Within DFT-HSE06, the (1 0 0) surface plane of CaNiSiGe2 (I4mm) (4.2 Å thick film) is found to have a work function Φ of 4.22 eV.

Within DFT-HSE06, Mg4Pd6SnPb (C2/m) is found to have a calculated band gap of 0.00 eV.

Within DFT-r2SCAN, a neutral Mg monovacancy in MgPt2In (I4/mmm) (supercell size: 32 atoms) is found to have an average outward relaxation of the first-neighbor shell around the defect of -0.029 Å and a maximum host-atom displacement of 0.163 Å.

ordered Cu2GeSTe1.5Se0.5 (P1) was studied in PET-OMat-S (machine-learned potential), where its formation enthalpy equals -0.17 eV per atom.